ωB97X-D3(BJ) predicts that the protonolysis reaction Mo(CH2CHCH2)4(g) + N2H4(g) → Mo(CH2CHCH2)3(NH2NH)(g) + CH3CHCH2(g) has a Mo-N bond length in the first product (bond formed by the reaction) of 2.11 Å, a Mayer bond order of the first product's new molybdenum–nitrogen bond of 1.46, a partial atomic charge (Hirshfeld) on Mo in product 1 of 0.50 e, a length of the newly formed H–C bond in the second product of 1.10 Å and a Mayer's bond order for the new hydrogen-carbon bond in the second-listed product of 0.96.

ωB97X-D3(BJ) gives the gas-phase ligand exchange Mo((CH3)3CN)2(N(CH3)2)2 + Al(CH3)3 → Mo((CH3)3CN)2(N(CH3)2)(CH3) + Al(N(CH3)2)(CH3)2 a first reactant's reacting Mo–N bond length of 1.96 Å, a Mayer bond index for the Mo-N bond that reacts in the first reactant of 0.81, a net charge on the Mo atom in reactant 1 by Hirshfeld partitioning of 0.76 e, a reacting Al-C bond distance in reactant 2 of 1.96 Å, a Mayer bond order in reactant 2 of the Al–C bond involved in the reaction of 1.05 and a Hirshfeld charge on Al in the second reactant of 0.59 e.